Calculated properties

formula & system & theory & remark & result \\
\hline
amorphous HfO2 with 6.7 OH per nm² & tetrakis(dimethylamido)hafnium adsorbed on a full inhibitor layer of benzotriazole (bound by benzotriazole + OH* → C6H4N3* + H2O; 4.2 per nm²), 1.19 nm² cell & optB88-vdW//r2SCAN+rVV10 & not checked against measurements; one patch of a glass that a learned potential made & molecular adsorption energy (negative if bound) -1.09 eV \\
bare tungsten(110) & reaction MoF6 → MoF5* + F* at a full inhibitor layer of aniline (bound by aniline → C6H6N* + ½ H2; 2.7 per nm²), 1.48 nm² supercell & r2SCAN+rVV10 & not checked against measurements & reaction energy (from the separated reactants to the adsorbed products) -2.57 eV \\
TiN(111) + 1 ML O (next-layer N sites) + 1/3 ML H (on O) & reaction C6H11O* + H* → C6H12O at a full inhibitor layer of 3-hexyne (bound by hexyne + H* → C6H11*; 3.1 per nm²), 1.62 nm² supercell & transition-state theory on optB88-vdW//r2SCAN+rVV10 & r2SCAN+rVV10 missed its lab check on layers' densities and losses & Arrhenius activation energy of the forward reaction (250 °C) 1.63 eV; log10 of the rate constant of the forward reaction in s⁻¹ (250 °C) -2.6; log10 of the reverse rate constant in s⁻¹ (250 °C) 11.5; Arrhenius activation energy of desorption of the gaseous product (250 °C) 1.00 eV; log10 of the rate constant of desorption of the gaseous product in s⁻¹ (250 °C) 9.0 \\
bare ruthenium(0001) & reaction Ru(tmm)(CO)3 → Ru(tmm)(CO)2* + CO* (Ru(tmm)(CO)3 = tricarbonyl(trimethylenemethane)ruthenium) at a full inhibitor layer of 1-octanethiol (bound by OctSH → C8H17S* + ½ H2; 5.7 per nm²), less one molecule per cell,, 1.57 nm² surface unit cell, gas-phase pressure of 10 Pa & transition-state theory on rev-vdW-DF2//r2SCAN+rVV10 & not checked against measurements; from a constrained structure, not a true saddle; the inhibitors move aside, over an unknown barrier; the reference layer relaxed to a lower form; the top may be a constrained point on the way into the layer; with estimated vibrations & Arrhenius activation energy of the reaction from the adsorbed state (250 °C) 1.38 eV; log10 of the rate constant of the reaction from the adsorbed state in s⁻¹ (250 °C) -1.2; log10 of the reverse rate constant in s⁻¹ (250 °C) -8.2; log10 of the reaction probability per collision (250 °C) -17.2 \\
bare Cu(110) & reaction MoCl5 → MoCl4* + Cl* at a full inhibitor layer of butanethiol (bound by BuSH → C4H9S* + ½ H2; 5.6 per nm²), less one molecule per cell,, 1.08 nm² cell & rev-vdW-DF2//r2SCAN+rVV10 & not checked against measurements; the inhibitors move aside, over an unknown barrier & reaction energy (from the separated reactants to the adsorbed products) -2.31 eV \\
amorphous SiO$_{2}$ film surface with an areal OH density of 4.1/nm² & reaction O-[C3H9Si]* + Si(NCO)4 → O-Si(NCO)3* + [C3H9Si]NCO at a full inhibitor layer of (dimethylamino)trimethylsilane (bound by SiMe3(NMe2) + H* → SiC3H9* + C2H7N; 2.8 per nm²), 1.45 nm² supercell & optB88-vdW//r2SCAN+rVV10 & not checked against measurements; one patch of a glass that a learned potential made; the slab has a lower form & reaction energy (from the separated reactants to the adsorbed products) -0.88 eV \\